Simulation summary

r2SCAN+D3(BJ) gives the lithium magnesium phosphide LiMgP [R-3m, no. 166] a V/N of 18 Å³/atom.
rev-vdW-DF2 predicts that Ge4 S1 Se1 Te2 [R3m, no. 160] has a V/N of 29 Å³/atom.
r²SCAN gives LaIn2AuO6 [P-1] a V/N of 14 Å³/atom.
r²SCAN gives Ir4 S1 Sb4 Se3 [R3, no. 146] a V/N of 20 Å³/atom.
AM05 predicts that F3 Na3 O3 W1 [R3, no. 146] (+2.4% uniaxial strain along [0001]) has a V/N of 14 Å³/atom.
r²SCAN predicts that the Li-Mg-Bi compound LiMgBi [P63mc, no. 186] has a V/N of 26 Å³/atom.
HSE gives As1 Bi2 P1 Sc4 [P2/m, no. 10] (at 1.5 GPa) a V/N of 23 Å³/atom.
r²SCAN gives CsRbK2ZnAs2 [R3m] a V/N of 40 Å³/atom.